Computed values

monoclinic C₁₄H₁₃IN₂O₅ [Cc]; r²SCAN+rVV10 shifted to the HSE06 gap; index of refraction at 589 nm for light polarized 7° from the c-axis: 1.69; refractive index n along [010] at λ = 589 nm: 1.87; refractive index (589 nm, nearly ⊥ bc plane): 1.90
MnGeOSe [P21/c]; r²SCAN shifted to the HSE06 gap; refractive index n along [010] at λ = 589 nm: 2.95; index of refraction at 589 nm for light polarized 10° from the c-axis: 3.22; real part of the refractive index at 589 nm with the electric field 21° off the a axis: 3.47
orthorhombic C₁₀H₇ClO [Pna2₁]; r²SCAN+rVV10 shifted to the HSE06 gap; refractive index along the a axis at 589 nm: 2.07; refractive index n along [010] at λ = 589 nm: 2.14; c-axis refractive index at 589 nm: 1.75
rhombohedral CaIrB₂O₆ [R3̄]; r²SCAN shifted to the HSE06 gap; refractive index perpendicular to the c axis at 589 nm: 1.73; c-axis refractive index at 589 nm: 1.63
C16H12O2 [P21]; r²SCAN+rVV10 shifted to the HSE06 gap; index of refraction at 589 nm for light polarized 20° from the c-axis: 1.74; refractive index n along [010] at λ = 589 nm: 1.89; real part of the refractive index at 589 nm with the electric field 13° off the a axis: 1.96
monoclinic MnOHBr [C2/m]; r²SCAN+U+rVV10 shifted to the HSE06 gap; index of refraction at 589 nm for light polarized 25° from the c-axis: 1.88; real part of the refractive index at 589 nm with the electric field 45° off the a axis: 1.90; index of refraction at 589 nm for light polarized almost perpendicular to the ac-plane: 1.91
rhombohedral SnTlBr₃ [R3c]; r²SCAN+rVV10 shifted to the HSE06 gap; refractive index perpendicular to the c axis at 589 nm: 2.41; c-axis refractive index at 589 nm: 2.34
orthorhombic ZrFr₂S₃ [Cmcm]; r²SCAN+rVV10 shifted to the HSE06 gap; refractive index along the a axis at 589 nm: 2.17; refractive index n along [010] at λ = 589 nm: 2.22; c-axis refractive index at 589 nm: 2.37
rhombohedral CuYF₆ [R3̄]; r²SCAN shifted to the HSE06 gap; refractive index perpendicular to the c axis at 589 nm: 1.60; c-axis refractive index at 589 nm: 1.62
tetragonal Cu₃PS₄ [I4̄2m]; r²SCAN shifted to the HSE06 gap; refractive index perpendicular to the c axis at 589 nm: 3.16; c-axis refractive index at 589 nm: 3.19
triclinic Zr₂ON₂ [P1]; r²SCAN shifted to the HSE06 gap; real part of the refractive index at 589 nm with the electric field 52° off the a axis: 2.67; refractive index at 589 nm in a direction 36° from the b axis: 2.69; index of refraction at 589 nm for light polarized 39° from the c-axis: 2.72
monoclinic MnZn₂I₆ [C2/m]; r²SCAN+U+rVV10 shifted to the HSE06 gap; real part of the refractive index at 589 nm with the electric field 5° off the a axis: 2.18; refractive index n along [010] at λ = 589 nm: 2.23; refractive index at 589 nm for light polarized nearly perpendicular to the ab plane: 2.28
MgGaRhO4 [P4122]; r²SCAN shifted to the HSE06 gap; refractive index perpendicular to the c axis at 589 nm: 2.10; c-axis refractive index at 589 nm: 2.11
orthorhombic VCoRb₂S₄ [Fddd]; r²SCAN+rVV10 shifted to the HSE06 gap; refractive index along the a axis at 589 nm: 2.52; refractive index n along [010] at λ = 589 nm: 2.24; c-axis refractive index at 589 nm: 2.14
triclinic C₃₆H₁₆F₁₀O₂ [P1̄]; r²SCAN+rVV10 shifted to the HSE06 gap; real part of the refractive index at 589 nm with the electric field 45° off the a axis: 1.58; refractive index at 589 nm in a direction 38° from the b axis: 1.93; index of refraction at 589 nm along another principal axis inclined at 45° to a: 3.44
C15H18ClF2NO [C2]; r²SCAN+rVV10 shifted to the HSE06 gap; refractive index n along [010] at λ = 589 nm: 1.67; real part of the refractive index at 589 nm with the electric field 9° off the a axis: 1.71; refractive index at 589 nm for light polarized nearly perpendicular to the ab plane: 1.77